r2SCAN on HSE06 geometries run on monoclinic HfO2 [P2_1/c, no. 14], Tc replacing Hf, charge +1, spin 1, about C1 symmetry, nucleus: Tc with 7 O at 1.93 to 2.15 Å, part of the defect and with the most spin (remark: transition-metal guests' couplings missed their lab check; the orbital term is left out, and may be large) finished: ⁹⁹Tc Fermi contact coupling = -313 MHz, ⁹⁹Tc dipolar hyperfine constant b (A∥ = a + 2b) = 35.4 MHz